Calculated properties

* a-InGaZnO₄, Ga atom (bonded to 5 O; 2.34 Å from the defect) at interstitial H (charge +1; as a hydroxyl; nearest metals Ga at 2.3 Å, In at 2.6 Å, Ga at 2.6 Å, Zn at 2.7 Å and Ga at 2.9 Å): LAK on r2SCAN geometries (remark: such values missed their lab check; a learned potential made the glass) NQCC C_Q for Ga-71 -11.9 MHz